Task: estimate the PBEsol result for titanium-doped HfO<sub>2</sub> in the polar Pca2_1 phase, Ti on 6.25% of cation sites (film orientation (001), biaxial strain 0%, one Hf<sub>30</sub>Ti<sub>2</sub>O<sub>64</sub> SQS, switching path: uniform, polar ↔ spacer layer swap) (remark: not checked against measurements).
Answer: energy barrier to polarisation reversal, ΔE<sub>b</sub> 40.3 meV per formula unit, energy of the polarization-reversed state with respect to the starting state, for a fixed dopant arrangement 0.0 meV per formula unit and P<sub>s</sub> along c (ΔP/2) 54.4 μC/cm²

Q: What does PBEsol give for ferroelectric orthorhombic HfO<sub>2</sub> (space group Pca21) with 1.56% of the anion sites occupied by S (free of stress, Hf<sub>32</sub>O<sub>63</sub>S per cell, coherent 180° polarization switching through the tetragonal (t) phase) (remark: not checked against measurements; the tetragonal structure is no minimum here, so the path may pass by others)?
A: The energy barrier to polarisation reversal, ΔE<sub>b</sub> is 94.2 meV per formula unit, the energy of the polarization-reversed state with respect to the starting state, for a fixed dopant arrangement is 0.1 meV per formula unit and the P<sub>s</sub> along c (ΔP/2) is 56.3 μC/cm².

Task: estimate the PBEsol result for polar o-Hf<sub>0.5</sub>Zr<sub>0.5</sub>O<sub>2</sub> with 3.12% of the cations replaced by Sr and 1.56% of the O sites left vacant as compensation ((111) film, +1% biaxial strain, Zr<sub>16</sub>Hf<sub>15</sub>SrO<sub>63</sub> SQS cell, homogeneous polarization switching via Pbcm with O crossing the cation planes) (remark: not checked against measurements).
Answer: energy barrier to polarisation reversal, ΔE<sub>b</sub> 151.3 meV per formula unit, energy of the polarization-reversed state with respect to the starting state, for a fixed dopant arrangement 0.5 meV per formula unit and P<sub>s</sub> along c (ΔP/2) 66.5 μC/cm²

Q: What does r2SCAN give for Li-Sc co-doped wurtzite ZnO with 4.17% Li and 4.17% Sc on the cation sites (σ = 0, Zn<sub>44</sub>Li<sub>2</sub>Sc<sub>2</sub>O<sub>48</sub> SQS (one configuration), lowest path found for P reversal of 48 f.u., no constraint on the path) (remark: not checked against measurements)?
A: The energy barrier to polarisation reversal, ΔE<sub>b</sub> is 56.5 meV per formula unit.

Task: estimate the r2SCAN result for polar orthorhombic (Pca21) Hf<sub>0.5</sub>Zr<sub>0.5</sub>O<sub>2</sub> with Ge on 6.25% of the cation sites and Ti on 6.25% of the cation sites (σ = 0, Hf<sub>14</sub>Zr<sub>14</sub>Ge<sub>2</sub>Ti<sub>2</sub>O<sub>64</sub> SQS (one configuration), lowest path found for P reversal of 32 f.u., no constraint on the path) (remark: not checked against measurements; may be too low; the saddle is unconfirmed).
Answer: energy barrier to polarisation reversal, ΔE<sub>b</sub> 4.4 meV per formula unit

Task: estimate the HSE06 on r2SCAN+rVV10 geometries result for wurtzite GaN with Sr on 4.17% of the cation sites and Ge on 4.17% of the cation sites (stress-free, one quasi-random Ga44Sr2Ge2N48 cell, uniform polarization reversal through the layered hexagonal structure) (remark: not checked against measurements).
Answer: energy barrier to polarisation reversal, ΔE<sub>b</sub> 482.6 meV per formula unit

Task: estimate the r2SCAN+rVV10 result for polar orthorhombic (Pca21) Hf<sub>0.5</sub>Zr<sub>0.5</sub>O<sub>2</sub> with Ba on 6.25% of the cation sites and Ta on 12.5% of the cation sites (σ = 0, Hf<sub>13</sub>Zr<sub>13</sub>Ta<sub>4</sub>Ba<sub>2</sub>O<sub>64</sub> SQS (one configuration), lowest path found for P reversal of 32 f.u., no constraint on the path) (remark: not checked against measurements; the saddle is unconfirmed).
Answer: energy barrier to polarisation reversal, ΔE<sub>b</sub> 17.4 meV per formula unit

Task: estimate the r2SCAN result for polar o-Hf<sub>0.5</sub>Zr<sub>0.5</sub>O<sub>2</sub> with 3.12% of the cations replaced by Ba and 1.56% of the O sites left vacant as compensation ((001) film, -1% biaxial strain, Zr<sub>16</sub>Hf<sub>15</sub>BaO<sub>63</sub> SQS cell, homogeneous polarization switching via Pbcm with O crossing the cation planes) (remark: not checked against measurements).
Answer: energy barrier to polarisation reversal, ΔE<sub>b</sub> 149.2 meV per formula unit, energy of the polarization-reversed state with respect to the starting state, for a fixed dopant arrangement 0.7 meV per formula unit and P<sub>s</sub> along c (ΔP/2) 64.2 μC/cm²

Task: estimate the LDA result for polar orthorhombic (Pca21) Hf<sub>0.5</sub>Zr<sub>0.5</sub>O<sub>2</sub> with Ba on 3.12% of the cation sites and Ta on 6.25% of the cation sites (stress-free cell, one SQS of composition Zr<sub>15</sub>Hf<sub>14</sub>Ta<sub>2</sub>BaO<sub>64</sub>, uniform +P to -P reversal, polar ↔ spacer layers) (remark: not checked against measurements).
Answer: energy barrier to polarisation reversal, ΔE<sub>b</sub> 54.3 meV per formula unit, energy of the polarization-reversed state with respect to the starting state, for a fixed dopant arrangement 0.8 meV per formula unit and P<sub>s</sub> along c (ΔP/2) 56.8 μC/cm²

Q: What does LDA give for wurtzite AlN with Be on 12.5% of the cation sites and Ti on 12.5% of the cation sites (stress-free, one quasi-random Al36Be6Ti6N48 cell, lowest unconstrained path found for polarization reversal in 48 formula units) (remark: not checked against measurements)?
A: The energy barrier to polarisation reversal, ΔE<sub>b</sub> is 69.0 meV per formula unit.